First-principles data

compound; space group; case; functional; surface energy [J/m2]
Sr-Pd-Au compound SrPdAu₄; P6̄m2; (101̄1) surface plane; r2SCAN meta-GGA; 1.0
Zn₂MnBa₂As₂O₂; I4/mmm; (001) surface plane; r2SCAN meta-GGA; 0.8
CdZn₇O₈ (cadmium zinc oxide); P3m1; (112̄0) surface plane; r2SCAN meta-GGA; 1.1
Zr₅Sn₃B (zirconium tin boride); P6₃/mcm; (0001) surface plane; r2SCAN meta-GGA; 1.6
Zn5SeS4; I-4; (120) surface; r2SCAN+rVV10; 0.7
trigonal YOF; -; (0001) surface plane; r2SCAN meta-GGA; 0.5
Ga₂GeSe; P4̄m2; (001) surface plane; r2SCAN+rVV10; 0.9
GeSe₂; I4̄2d; (112) surface plane; r2SCAN meta-GGA; 0.4